compound; symmetry; case; functional; result
ordered Ga0.5Al1.5O3; R-3, No. 148; Si_i center; the study of a defect (r2SCAN, against HSE06's band edges); defect formation energy E_f (EF at midgap, most favorable chemical potentials) 5.53 eV
Cu10Hg3Zn2Sn5S20; C2; interstitial As; the study of a defect (r2SCAN, against HSE06's band edges); "defect formation energy E_f (EF at midgap, most favorable chemical potentials) 2.17 eV; energy to form the interstitial from its elemental reservoir at a mid-gap Fermi level 2.17 eV"
Sr2Zr7O16; R-3, No. 148; Ni_i center; the study of a defect (r2SCAN, against HSE06's band edges); "defect formation energy E_f (EF at midgap, most favorable chemical potentials) 2.58 eV; interstitial incorporation energy of nickel from its elemental phase, with the Fermi level at the centre of the band gap 2.58 eV"
Bi4GeSe7; P-3m1; interstitial Br; the study of a defect (r2SCAN+rVV10, against HSE06's band edges); "defect formation energy E_f (EF at midgap, most favorable chemical potentials) 2.06 eV; energy to form the interstitial from its elemental reservoir at a mid-gap Fermi level 0.98 eV"
ordered ZnSnSb0.5P1.5; C2, No. 5; Na_i center; the study of a defect (r2SCAN+rVV10, against HSE06's band edges); "defect formation energy E_f (EF at midgap, most favorable chemical potentials) 1.18 eV; energy to form the interstitial from its elemental reservoir at a mid-gap Fermi level 0.24 eV"
X2 phase Y2SiO5; -; P_i center; the study of a defect (r2SCAN, against HSE06's band edges); "defect formation energy E_f (EF at midgap, most favorable chemical potentials) 3.06 eV; energy to form the interstitial from its elemental reservoir at a mid-gap Fermi level 3.06 eV"
BeCdSi2As4; I-4, No. 82; Ag_Cd center; the study of a defect (r2SCAN, against HSE06's band edges); defect formation energy E_f (EF at midgap, most favorable chemical potentials) 0.31 eV
Y3IrO6; R-3, No. 148; Mg_Ir center; the study of a defect (r2SCAN, against HSE06's band edges, with one trapped carrier's self-interaction removed); defect formation energy E_f (EF at midgap, most favorable chemical potentials) -1.94 eV
rock-salt AlN; -; Cr_Al center; the study of a defect (r2SCAN, against HSE06's band edges); defect formation energy E_f (EF at midgap, most favorable chemical potentials) 0.19 eV
CoSb2-type IrN2; -; Mg_i center; the study of a defect (r2SCAN, against HSE06's band edges); "defect formation energy E_f (EF at midgap, most favorable chemical potentials) 6.59 eV; energy to form the interstitial from its elemental reservoir at a mid-gap Fermi level 5.05 eV"
Ag3InGa2Se6; I-4, No. 82; Cr_Ag center; the study of a defect (r2SCAN+rVV10, against HSE06's band edges); defect formation energy E_f (EF at midgap, most favorable chemical potentials) 1.02 eV
AgInS2; Pna21; V on In's site; the study of a defect (r2SCAN, against HSE06's band edges); defect formation energy E_f (EF at midgap, most favorable chemical potentials) 0.54 eV